Computed values

reaction Rh(C2H4)2(acac)* → Rh(C2H4)(acac)* + C2H4* on Rh(211), acac: acetylacetonate; harmonic transition-state theory on r²SCAN+rVV10//rev-vdW-DF2 (remark: the same calculation in rev-vdW-DF2 missed its lab check on barriers; DFT didn't follow the whole path; the slab's lower magnetic state isn't used); log10 kf(200 °C) in s⁻¹: 10.2; log10 kf(300 °C) in s⁻¹: 10.8; log10 kf(400 °C) in s⁻¹: 11.3; log10 of the backward rate constant in site⁻¹ s⁻¹ at 300 °C and unit coverages: -4.5; log10 of the probability of reaction per surface impingement from the gas at 300 °C: 0.0
the aqueous conversion of [Pb(C6H4N3)(H2O)5]⁺ (roughly pentagonal pyramidal, singlet, ligand bound by 1 ring N) to [Pb(C6H4N3)(H2O)4]⁺ (square pyramidal, singlet, ligand bound by 1 ring N), balanced by liquid water; ligand, in any protonation state: benzotriazole; ωB97M-V/SMD//B3LYP-D4 with no outer waters (remark: not checked against measurements); Gibbs energy change under standard-state conditions at 25 °C: -9.6 kJ/mol
bare CoSi2(111), ending in a Si-Co-Si trilayer, O atom (in OH; bonded to H, and to Si of the surface) of reacted EtCOOH (split into C3H5O (on Co and Si) and OH (on Si)), coverage 0.91 per nm²; RPBE ΔSCF on r²SCAN+rVV10 geometries (remark: not checked against measurements; other products may be lower); core-level O 1s binding-energy shift (relative to O bonded to H and C in gaseous EtCOOH, after adding the adsorbate-free surface's work function): -3.63 eV
amorphous Si3N4 with 4.3 NH2 and 4.3 NH per nm², C atom (bonded to 3 H and C) of intact adsorbed BuNH2, coverage 0.86 per nm²; HSE06 ΔSCF on r²SCAN+rVV10 geometries (remark: not checked against measurements; one small patch, and a learned potential made the glass; the surface is metastable, as it has a lower form; a bond of the surface opens); core-level C 1s binding-energy shift (relative to C bonded to 3 H and C in gaseous BuNH2): -0.45 eV
a-C:H with 36 at.% H (modeled as C96H54), one H2 molecule, at one cell's bottleneck, in a ring of 26 C atoms, centred 1.43 Å from the nearest atom of the undisturbed glass, closest contact H to H 1.68 Å; r²SCAN+rVV10 (remark: this method missed its lab check on average over such films; the glass is a bond-switching model); permeation barrier (highest point on the lowest-barrier path through the glass, relative to the free gas): 0.77 eV; bottleneck energy of the easiest diffusion path through the glass, relative to the most stable site: 0.90 eV; zero-point contribution to the permeation barrier: 0.14 eV
gas-phase reaction Mg(NEtMe)2 → MgH(NEtMe) + MeN=CHMe; ωB97M-V//PBE0-D3(BJ) in PySCF (remark: not checked against measurements; the saddle lies below the separated products); ΔH‡ (298 K), one step: 118.8 kJ/mol
gas-phase dissociative ionization e⁻ + Ru(allyl)(CO)2 → Ru(allyl)(CO) + CO⁺ + 2 e⁻; ωB97M-V//ωB97X-D3(BJ) (remark: not checked against measurements); thermochemical threshold at 0 K: 16.12 eV
gas-phase reaction Si(NMe2)4 → SiH(NMe2)3 + MeN=CH2; ωB97M-V//PBE0-D3(BJ) (remark: not checked against measurements); ΔrH(298 K): 167.6 kJ/mol; Gibbs free energy of reaction at 298 K and 1 bar: 110 kJ/mol; Gibbs free energy of reaction at 500 K and 1 bar: 71 kJ/mol; Gibbs free energy of reaction at 700 K and 1 bar: 33 kJ/mol
monoclinic GaAl7N8 (space group Cm, No. 8), Mo substituting for Al (Mo_Al), an ordered alloy, on the 4b site with 4 N neighbours at a mean 1.89 Å; DD-RSH-CAM; minimum Mo–N interatomic distance in charge state 0: 2.04 Å; Mo displacement from the ideal lattice site, charge state 0: 0.11 Å; minimum Mo–N interatomic distance in charge state -1: 2.10 Å; Mo displacement from the ideal lattice site, charge state -1: 0.13 Å; minimum Mo–N interatomic distance in charge state -2: 2.17 Å; Mo displacement from the ideal lattice site, charge state -2: 0.19 Å
bare Cu2O(111) surface, ordered monolayer of the amine C6H7N (R-NH2 → RNH2*, R = phenyl), 3.23 molecules per nm², 1 per cell; rev-vdW-DF2 (remark: this kind of calculation missed its lab check; such changes were mostly too negative; a non-stoichiometric surface may be more stable; includes a rearrangement of the surface); coating-induced work function change Δφ from the vacuum level shift under flat-band conditions: -1.89 eV
gas-phase reaction Ir(hfac)(cod) → Ir(hfac) + cod, cod: 1,5-cyclooctadiene, hfac: hexafluoroacetylacetonato; a collision-limit estimate on ωB97M-V//PBE0-D3(BJ) (remark: not checked against measurements); log10 of an upper bound on the high-pressure rate constant in s⁻¹ at 200 °C: -32.4; log10 of an upper bound on the high-pressure rate constant in s⁻¹ at 300 °C: -23.1; log10 of an upper bound on the high-pressure rate constant in s⁻¹ at 400 °C: -16.5
amorphous In-Zn mixed oxide with a molar In-to-Zn ratio of 1:1, O atom (bonded to 4 Zn; 2.47 Å from the defect) at interstitial H (charge -1; as H on metal; nearest metals In at 1.8 Å, Zn at 2.3 Å, Zn at 2.7 Å, Zn at 2.9 Å and Zn at 3.0 Å); DFT-r2SCAN (remark: not checked against measurements; a learned potential made the glass; usually not the lowest form at this charge; includes a lasting rearrangement of the glass; without the cell's charged background, about 0.2 eV higher per unit of positive charge; with the core hole its sign may differ); initial-state O 1s core-level binding energy shift relative to the O average in the defect-free film: -0.15 eV; initial-state O 1s core-level shift (CLS) from the same atom's binding energy in the pristine structure: -0.16 eV
gas-phase dissociative electron attachment e⁻ + SiMe3(nPr) → SiMe3 + nPr⁻; B2GP-PLYP-D3(BJ)//ωB97X-D3(BJ) (remark: not checked against measurements); thermochemical threshold at 0 K: 3.85 eV
Σ11(441)/(-2-25)[1-10] asymmetric tilt GB in fcc Ag; RPBE (remark: the same calculation in r2SCAN missed its lab check; a lower structure may exist; may depend on the cell's size); grain boundary formation energy: 0.337 J/m²
cubic Al3Sc (scandium trialuminide) (space group Pm-3m, No. 221), freestanding (111) thin film (t = 0.71 nm), 3 atomic layers, with 3.5 H atoms/nm² adsorbed in an ordered layer on the top face; DFT-r2SCAN; density of states at the Fermi energy per conductor atom: 0.367 states/(eV atom)
pair of neutral As and Se atoms in vacuum, lowest electronic state found, relative to the separate atoms; scalar-relativistic Hartree-Fock (remark: not checked against measurements); interatomic potential at 0.6 Å: 1018.7 eV; interatomic potential at 0.7 Å: 571.6 eV; interatomic potential at 0.8 Å: 328.8 eV; interatomic potential at 0.9 Å: 200.2 eV; interatomic potential at 1 Å: 127.5 eV; interatomic potential at 1.1 Å: 83.29 eV
single Ir atom on freestanding pristine monolayer TiS2 in the 1T phase; HSE06+rVV10 on r²SCAN+rVV10 geometries (remark: not checked against measurements); Eb for penetration through the sheet, from the landing site: 1.26 eV; penetration barrier through the sheet from the most stable site: 1.41 eV
Ni(111)-adsorbed Si(CH3)(N(C(CH3)(NCH3))(CH3)); optB88-vdW//rev-vdW-DF2 (remark: the same calculation in rev-vdW-DF2 missed its lab check); formation energy referenced to gas-phase CH4, NH3, SiH4 and H2: 2.03 eV
amorphous Ga-Zn mixed oxide with a molar Ga-to-Zn ratio of 5:1, O atom (bonded to 2 Ga and 1 Zn; 3.86 Å from the defect) at an O vacancy (charge +2; the missing O was bonded to 2 Ga and 2 Zn; nearest metals Ga at 2.2 Å, Ga at 2.4 Å, Zn at 2.5 Å, Zn at 2.7 Å and Ga at 3.0 Å); DFT-r2SCAN (remark: such values missed their lab check; a learned potential made the glass; includes a lasting rearrangement of the glass; the sign means little, as η is near 1); ¹⁷O C_Q: 4.89 MHz; quadrupolar asymmetry parameter ηQ: 0.93
the gas-phase dissociative electron attachment e⁻ + C6F14 → n-C4F9 + C2F5⁻, parent molecule: perfluorohexane; r²SCAN-D4//ωB97X-D3(BJ) (remark: not checked against measurements); thermochemical threshold at 0 K: 1.69 eV
bare Cu(100), ordered monolayer of the phosphonic acid C11H25O3P (R-PO(OH)2 → RPO3H* + ½ H2, R = undecyl), 5.26 molecules per nm², 2 per cell; r²SCAN+rVV10 on rev-vdW-DF2 geometries (remark: this kind of calculation missed its lab check; such changes were mostly too negative; a proton has passed between the heads, so the equation gives their average form); coating-induced work function change: -0.85 eV
gaseous Mo(C6H6)(CO)2, name: (benzene)dicarbonylmolybdenum; r²SCAN-D4//ωB97X-D3(BJ) (remark: not checked against measurements); IE_v: 7.14 eV; AIE: 6.97 eV; EA_v: 1.09 eV; adiabatic electron affinity (AEA): 1.37 eV; E(neutral) − E(anion) at the anion's equilibrium geometry: 1.51 eV
Hf-substituted rutile TiO2 (1 Hf_Ti per 8-f.u. cell), (110) film clamped to the lattice of IrO2, space group Cm, the ideal rutile cell's axes a ≤ b; DFT (LDA) (remark: the same calculation in r2SCAN+rVV10 missed its lab check; functionals give different space groups; for one orientation of the dopants; the cell is polar, so this may be a frozen ferroelectric's response; r2SCAN+rVV10 missed a lab check of how strain shifts anatase's soft mode; undoped rutile TiO2 comes out much too soft); soft-mode frequency along the a axis: 25 cm-1; soft-mode frequency along the b axis: 25 cm-1; soft TO mode frequency for E ∥ c: 25 cm-1; a-axis soft-mode contribution normalized to the a-axis ionic dielectric constant: 0.39; fractional soft-mode contribution to ε_ion along b: 0.39; soft-mode fraction of the ionic dielectric constant along c: 0.17
dissociation of adsorbed SiF2(CH3)2 into adsorbed SiF(CH3)2 and F on Mo(110); RPBE//rev-vdW-DF2; apparent activation energy relative to the gas-phase reactant: 1.23 eV
the reactant complex of the gas-phase abstraction Ru(EtCp)(dmpd) + H → Ru(cyclo[C(CH2CH2)CHCHCHCH])(dmpd) + H2, doublet; dmpd: 2,4-dimethylpentadienyl; ωB97X-D3(BJ); length of the C–H bond that is cleaved in the reaction: 1.10 Å; C-H Mayer bond order (bond broken by the reaction): 0.97; interatomic distance for the H-H bond made in the reaction: 2.56 Å; bond order (Mayer) of the H-H bond created by the reaction: 0.00
gas-phase dissociative electron attachment e⁻ + Si(iBu)Cl3 → Si(iBu)Cl2⁻ + Cl; B2GP-PLYP-D3(BJ)//ωB97X-D3(BJ) (remark: not checked against measurements); thermochemical threshold at 0 K: 2.56 eV
oxygen vacancy in amorphous mixed In–Ga oxide, metal ratio In:Ga = 1:1, 180-atom sample no. 7; DFT-r2SCAN (remark: a learned potential made the glass; not checked against measurements; the RPA puts such levels lower in energy; corrected for the glass's own relaxation); (+2/0) charge transition level below the conduction band minimum, between the most stable site of each charge state: -0.34 eV
one Fe atom on free-standing monolayer 1H-WS2 with two S vacancies, one in each face and as close as they can be, at the transition state for passing through; r²SCAN+rVV10; perpendicular distance from the mid-plane of the sheet: 0.00 Å; Bader charge on the Fe atom: -0.31 e; Fe magnetic moment (Hirshfeld): 1.69 μB; total magnetic moment: 2 μB; nearest-neighbor Fe–W distance: 2.13 Å; sheet deformation energy: 3.88 eV
the first transition state in the aqueous cleavage of the Si-O bond of Si(OH)3-OSi(OH)3 (a cluster model of SiO2) by H2O2 (keeping its O-O bond), 3 further explicit waters, etchant at 1 mol/L, associative path; at this point: Si-O forms and H transfer; B3LYP-D4/C-PCM; silicon–oxygen separation along the bond to the leaving group: 1.653 Å; imag. freq. (abs. value): 460 cm-1; Si···O distance for the bond being formed: 2.061 Å; angle of the bond being formed to the leaving-group bond: 89 °
Ge–Si bond-breaking reaction of water with Ge(SiH3)(OH)2-SiH3 (a cluster mimicking SiGe) promoted by aqueous ethane-1,2-diamine, 3 further explicit waters, etchant at 1 mol/L, associative path; ωB97M-V/SMD//B3LYP-D4 (remark: this method missed its lab check; ωB97M-V's barriers for Ge and SiGe are far above those from measured etch rates); overall free-energy barrier ΔG‡ (25 °C, largest climb from the reactants or any earlier minimum): 93.7 kJ/mol; log10 of the reaction rate per bond in 1/s from the Eyring equation at 25 °C with 1 M etchant: -3.6; log10 of the bimolecular Eyring rate constant per bond (L mol⁻¹ s⁻¹, 25 °C, dilute limit): -3.6
ferroelectric Pca2_1 Hf0.5Zr0.5O2(001) film sandwiched between Ta-terminated TaN(111) electrodes under short-circuit conditions, 4 cation planes thick, ordered alloy, rock-salt TaN strained to fit the film, abrupt single-domain model, polarization counted from cubic fluorite, at the interface that the polarization points away from; r²SCAN+rVV10 (remark: not checked against measurements; an electrode reconstructed); distance between the film's outermost cation plane and the first electrode plane: 2.87 Å; Δz_buckling (first electrode layer): 0.15 Å; total Bader charge in the interface-side half of the electrode slab: 5.11 e/nm²; average Bader charge of the film's outermost O atoms: -1.35 e; max. height of film O above the film's terminating cation layer: 1.68 Å
polar orthorhombic (Pca21) ZrO2 with Y on 6.25% of the cation sites and Ta on 6.25% of the cation sites, stress-free, one quasi-random Zr28Y2Ta2O64 cell; DFT-PBEsol (remark: not checked against measurements); Hill bulk modulus, BH: 204 GPa; G_VRH: 101 GPa